{"formula": "CH3NH2* → CH3NH* + H* step on the Si-terminated IrSi(011) slab (axes b < a < c)", "xc": "RPBE//rev-vdW-DF2", "remark": "not checked against measurements", "ΔrE for separately adsorbed species [eV]": 0.08}
{"formula": "hydroxylated β-Ga2O3(010) with 5.8 terminal and 5.8 bridging OH/nm²", "case": "reaction O-GaMe2* + O3 → O-GaMe(OOOMe)* (oxidant's insertion; following O-H* + GaMe3 → O-GaMe2* + CH4; the grafted Ga is bonded to one O and one OH of the surface), 1.37 nm² surface cell", "xc": "r2SCAN+rVV10", "remark": "not checked against measurements", "reaction energy relative to the separated reactants [eV]": -3.59}
{"formula": "clean (001) surface of C54-TiSi2", "case": "reaction [C4H10O3P]H* + Hf(NMe2)4 → [C4H10O3P]Hf(NMe2)3* + HNMe2 (Hf(NMe2)4 = tetrakis(dimethylamido)hafnium) at a full inhibitor layer of butylphosphonic acid (bound by BuPO3H2 → PC4H10O3* + H*; 3.8 per nm²), 1.57 nm² supercell", "xc": "rev-vdW-DF2//r2SCAN+rVV10", "remark": "not checked against measurements; other bonds change too; the slab has a lower form", "ΔEr for forming the adsorbed products from the non-interacting reactants [eV]": -0.94, "reaction energy between isolated reactants and isolated products [eV]": -0.13}
{"formula": "SiCl4* → SiCl3* + Cl* on the Si-terminated tetragonal MoSi2(112) surface", "xc": "RPBE//rev-vdW-DF2", "remark": "not checked against measurements", "ΔrE for separately adsorbed species [eV]": -1.36}